1. cyclo[C(CH$_{3}$)(O)CHCHCHCH]_ad → CH$_{3}$C(O)CHCHCHCH_ad on the (111) surface of Ir: harmonic transition-state theory on optB88-vdW//rev-vdW-DF2 (remark: the same calculation in rev-vdW-DF2 missed its lab check on barriers) log10(k$_{f}$/s⁻¹) at 200 °C 6.1, log10(k$_{f}$/s⁻¹) at 300 °C 7.4, log10(k$_{f}$/s⁻¹) at 400 °C 8.4, log10 k$_{r}$ (s⁻¹) for the reverse reaction at 300 °C 5.0
2. decomposition of surface-bound H$_{2}$ to 2 surface-bound hydrogen atoms on the Mo(321) facet: harmonic transition-state theory on RPBE//rev-vdW-DF2 (remark: it probably has a faster way to split) log10(k$_{f}$/s⁻¹) at 200 °C 13.0, log10(k$_{f}$/s⁻¹) at 300 °C 13.1, log10(k$_{f}$/s⁻¹) at 400 °C 13.1, log10 of the reverse rate coefficient in s⁻¹ per surface site at 300 °C, for unit coverages of the reacting species 3.7, log10 of the reactive sticking coefficient at 300 °C -0.1
3. reaction Mo(N(CH3)2)2(NH)* → Mo(N(CH3)2)(NH)* + N(CH3)2* on Mo/N-terminated β-Mo2N(001): harmonic transition-state theory on rev-vdW-DF2 (remark: this method missed its lab check on barriers; only an estimate, as no saddle converged) log10(k$_{f}$/s⁻¹) at 200 °C 7.9, log10(k$_{f}$/s⁻¹) at 300 °C 8.7, log10(k$_{f}$/s⁻¹) at 400 °C 9.4, log10 of the reverse rate coefficient in s⁻¹ per surface site at 300 °C, for unit coverages of the reacting species 7.8
4. reaction Ti(HN(CH3)2)(N(CH3)2)2Cp(NH)* → Ti(N(CH3)2)2Cp(NH)* + HN(CH3)2* on N/Ti-terminated TiN(100): harmonic transition-state theory on rev-vdW-DF2 (remark: this method missed its lab check on barriers; the barrier may be far too high, as the path may not begin at the reactant's lowest pose) log10(k$_{f}$/s⁻¹) at 200 °C -0.2, log10(k$_{f}$/s⁻¹) at 300 °C 2.4, log10(k$_{f}$/s⁻¹) at 400 °C 4.2, log10 of the reverse rate coefficient in s⁻¹ per surface site at 300 °C, for unit coverages of the reacting species -3.2
5. reaction Ir(cod)* → Ir(cyclo[CCH2CH2CHCHCH2CH2CH])* + H* on Si-terminated IrSi(011) (axes b < a < c), cod: 1,5-cyclooctadiene: harmonic transition-state theory on r²SCAN+rVV10//rev-vdW-DF2 (remark: the same calculation in rev-vdW-DF2 missed its lab check on barriers) log10(k$_{f}$/s⁻¹) at 200 °C -0.4, log10(k$_{f}$/s⁻¹) at 300 °C 1.9, log10(k$_{f}$/s⁻¹) at 400 °C 3.5, log10 of the reverse rate coefficient in s⁻¹ per surface site at 300 °C, for unit coverages of the reacting species 1.8
6. reaction Ru(cymene)(tmm)* → Ru(cyclo[C(C(CH3)2)CHCHC(CH3)CHCH])(tmm)* + H* on Ru(0001) precovered with 5.0 H per nm², 1.59 nm² cell, cymene: p-cymene, tmm: trimethylenemethane: harmonic transition-state theory on RPBE//rev-vdW-DF2 (remark: the search may have missed a lower arrangement of the layer; may be too fast, as any rise to the separated fragments isn't counted; the reactant is unbound in this method, so this means little) log10(k$_{f}$/s⁻¹) at 200 °C 10.3, log10(k$_{f}$/s⁻¹) at 300 °C 10.8, log10(k$_{f}$/s⁻¹) at 400 °C 11.1
7. the reaction CH3F* → CH3* + F* on Si-terminated tetragonal WSi2(112): harmonic transition-state theory on optB88-vdW//rev-vdW-DF2 (remark: the same calculation in rev-vdW-DF2 missed its lab check on barriers) log10(k$_{f}$/s⁻¹) at 200 °C 7.7, log10(k$_{f}$/s⁻¹) at 300 °C 8.5, log10(k$_{f}$/s⁻¹) at 400 °C 9.0, log10 of the reverse rate coefficient in s⁻¹ per surface site at 300 °C, for unit coverages of the reacting species -17.4, log10 of the reactive sticking coefficient at 300 °C -3.4
8. SiBrN(CH$_{3}$)$_{2}$* → N(CH$_{3}$)$_{2}$* + SiBr* on Si-terminated TaSi$_{2}$(10$\bar{1}$2): harmonic transition-state theory on r²SCAN+rVV10//rev-vdW-DF2 (remark: the same calculation in rev-vdW-DF2 missed its lab check on barriers) log10(k$_{f}$/s⁻¹) at 200 °C 8.3, log10(k$_{f}$/s⁻¹) at 300 °C 9.1, log10(k$_{f}$/s⁻¹) at 400 °C 9.7, log10 of the reverse rate coefficient in s⁻¹ per surface site at 300 °C, for unit coverages of the reacting species 6.8
9. reaction Co(acac)3* → Co(CH3C(O)CHC(CH2)O)(acac)2* + H* on Co/Si-terminated CoSi(100), acac: acetylacetonate: harmonic transition-state theory on rev-vdW-DF2 (remark: this method missed its lab check on barriers) log10(k$_{f}$/s⁻¹) at 200 °C 5.4, log10(k$_{f}$/s⁻¹) at 300 °C 6.5, log10(k$_{f}$/s⁻¹) at 400 °C 7.3, log10 of the reverse rate coefficient in s⁻¹ per surface site at 300 °C, for unit coverages of the reacting species -3.8, log10 of the reactive sticking coefficient at 300 °C 0.0
10. BHN(C(CH$_{3}$)(NCH(CH$_{3}$)$_{2}$))(CH(CH$_{3}$)$_{2}$)* → BN(C(CH$_{3}$)(NCH(CH$_{3}$)$_{2}$))(CH(CH$_{3}$)$_{2}$)* + H* on Co(0001): harmonic transition-state theory on RPBE//rev-vdW-DF2 log10(k$_{f}$/s⁻¹) at 200 °C 1.3, log10(k$_{f}$/s⁻¹) at 300 °C 3.2, log10(k$_{f}$/s⁻¹) at 400 °C 4.6, log10 of the reverse rate coefficient in s⁻¹ per surface site at 300 °C, for unit coverages of the reacting species 0.1
11. Al(CH$_{3}$CH(CH$_{2}$)CH$_{3}$)2Cl* dissociation to Al(CH$_{3}$CH(CH$_{2}$)CH$_{3}$)Cl* + CH$_{3}$CH(CH$_{2}$)CH$_{3}$* on the Al/Sc termination of Al$_{3}$Sc(111): harmonic transition-state theory on rev-vdW-DF2 (remark: this method missed its lab check on barriers) log10(k$_{f}$/s⁻¹) at 200 °C 6.3, log10(k$_{f}$/s⁻¹) at 300 °C 7.4, log10(k$_{f}$/s⁻¹) at 400 °C 8.2, log10 of the reverse rate coefficient in s⁻¹ per surface site at 300 °C, for unit coverages of the reacting species 6.7, log10 of the reactive sticking coefficient at 300 °C 0.0
12. reaction MoH2Cp2* + H* → MoHCp2* + H2* on Si-terminated tetragonal MoSi2(112): harmonic transition-state theory on RPBE//rev-vdW-DF2 log10 of the forward rate constant in s⁻¹ at 200 °C, per site at unit coverages 2.4, log10 of the forward rate constant in s⁻¹ at 300 °C, per site at unit coverages 4.2, log10 of the forward rate constant in s⁻¹ at 400 °C, per site at unit coverages 5.4, log10 of the reverse rate coefficient in s⁻¹ per surface site at 300 °C, for unit coverages of the reacting species 5.0
13. reaction Cu(dmap)2* → Cu(dmap)* + dmap* on Al-terminated θ-CuAl2(001) precovered with 3.8 CH3 per nm², 1.83 nm² cell, dmap: 1-dimethylamino-2-propoxide: harmonic transition-state theory on optB88-vdW//rev-vdW-DF2 (remark: the same calculation in rev-vdW-DF2 missed its lab check on clean surfaces' barriers; the surface itself rearranges; the layer rearranges into a higher form than its reference, and a lower one may exist; the saddle has no imaginary mode on a rigid slab; the search may have missed a lower arrangement of the layer; may be too fast, as any rise to the separated fragments isn't counted) log10(k$_{f}$/s⁻¹) at 200 °C 12.4, log10(k$_{f}$/s⁻¹) at 300 °C 12.4, log10(k$_{f}$/s⁻¹) at 400 °C 12.4
14. cyclo[CH(SiCl$_{2}$)CHCHCHCH](a) → cyclo[CH(SiCl)CHCHCHCH](a) + Cl(a) step on a Mo$_{3}$Si(110) slab with Si termination: harmonic transition-state theory on rev-vdW-DF2 (remark: this method missed its lab check on barriers) log10(k$_{f}$/s⁻¹) at 200 °C 7.5, log10(k$_{f}$/s⁻¹) at 300 °C 8.4, log10(k$_{f}$/s⁻¹) at 400 °C 9.0, log10 of the reverse rate coefficient in s⁻¹ per surface site at 300 °C, for unit coverages of the reacting species 10.9
15. surface reaction SiBr$_{3}$(ads) → SiBr$_{2}$(ads) + Br(ads) on C49-TiSi$_{2}$(021) with Si termination (lattice parameters a < c < b): harmonic transition-state theory on RPBE//rev-vdW-DF2 (remark: the saddle is mainly another motion than the bond's breaking) log10(k$_{f}$/s⁻¹) at 200 °C 8.6, log10(k$_{f}$/s⁻¹) at 300 °C 9.2, log10(k$_{f}$/s⁻¹) at 400 °C 9.7, log10 of the reverse rate coefficient in s⁻¹ per surface site at 300 °C, for unit coverages of the reacting species 3.6
16. the reaction Ta(HBr)NBr4* → TaNBr4* + HBr* on N-terminated ε-TaN(10-11): harmonic transition-state theory on rev-vdW-DF2 (remark: this method missed its lab check on barriers; the barrier may be too low, as DFT didn't follow the whole path) log10(k$_{f}$/s⁻¹) at 200 °C 12.4, log10(k$_{f}$/s⁻¹) at 300 °C 12.5, log10(k$_{f}$/s⁻¹) at 400 °C 12.6, log10 of the reverse rate coefficient in s⁻¹ per surface site at 300 °C, for unit coverages of the reacting species -5.6